amorphous form of InGaZnO4, metal with a share of the trapped electrons at an O vacancy holding one H (charge -1; with two electrons trapped on metals) / LAK ΔSCF on r2SCAN geometries (remark: not checked against measurements; a learned potential made the glass; without the cell's charged background, about 0.2 eV higher per unit of positive charge; some sites may ionize in a larger cell; some sites include a lasting rearrangement of the glass; most sites are probably less stable than at charge +1) / mean Zn 2p core-level binding-energy shift over 19 Zn sites (relative to the Zn mean in the defect-free film) -0.10 eV / lowest shift in Zn 2p core-electron binding energy (ΔCEBE) among 19 zinc sites, measured from the zinc mean in the defect-free film -0.65 eV / Zn 2p core-level shift (CLS) from the mean Zn 2p BE of the defect-free film, maximum across the 19 sites that are Zn 0.50 eV / relative Zn 2p binding energy (Zn mean in the defect-free film set to zero), mean across the 3 sites with 2 O + 1 H coordination 0.35 eV / mean shift in Zn 2p core-electron binding energy (ΔCEBE) across the 12 sites whose first coordination shell is 3 O, measured from the Zn average in the defect-free film -0.20 eV / mean shift in Zn 2p core-electron binding energy (ΔCEBE) across the 3 sites whose first coordination shell is 4 O, measured from the Zn average in the defect-free film -0.28 eV
In-Ga-Zn oxide (amorphous, 2:1:1 metal atomic ratio), Zn atom (neighbours O at 1.89, 1.95, 1.97 and 2.02 Å; nearest metal In at 2.99 Å), defect-free, quenched sample 5 / r2SCAN ΔSCF (remark: not checked against measurements; a learned potential made the glass) / Zn 2p core-level binding energy shift relative to the Zn average in the defect-free film 0.15 eV